Crystal & Space group & Functional & Result \\
\hline
ordered Cd$_{0.75}$Zn$_{0.25}$Se & P$\bar{4}$3m, cubic & r2SCAN+rVV10 & minimum Zn–Se interatomic distance 2.46 Å; minimum Cd–Se interatomic distance 2.64 Å \\
rock-salt GaTe & Fm-3m & DFT (r2SCAN) & minimum Ga–Te interatomic distance 2.93 Å \\
PdSeO4 & C2/c & DFT (r2SCAN) & minimum Se–O interatomic distance 1.66 Å; minimum Pd–O interatomic distance 2.01 Å \\
Ta$_3$TeI$_3$Br$_4$ & P3m1, trigonal & r2SCAN+rVV10 & minimum Ta–Br interatomic distance 2.57 Å; minimum Ta–Te interatomic distance 2.70 Å; minimum Ta–I interatomic distance 2.86 Å \\
Ba$_3$V$_2$O$_8$ (barium orthovanadate) & R$\bar{3}$m, rhombohedral & DFT (r2SCAN) & minimum V–O interatomic distance 1.70 Å; minimum Ba–O interatomic distance 2.62 Å \\
mcbirneyite (copper(II) orthovanadate) & - & DFT (r2SCAN) & minimum V–O interatomic distance 1.66 Å; minimum Cu–O interatomic distance 1.90 Å \\
BiMnVO$_5$ & P$\bar{1}$, triclinic & r2SCAN+U & minimum V–O interatomic distance 1.68 Å; minimum Bi–O interatomic distance 2.11 Å; minimum Mn–O interatomic distance 2.11 Å \\
BeSiAsP & I2$_1$2$_1$2$_1$, orthorhombic & DFT (r2SCAN) & minimum Be–P interatomic distance 2.19 Å; minimum Be–As interatomic distance 2.24 Å; minimum Si–P interatomic distance 2.27 Å \\